Within LDA, cadmium-site calcium in wurtzite CdS (substitution level 1/18) (remark: doubtful: it includes the strain energy of another functional's geometry) is found to have a substitution energy of -2.55 eV.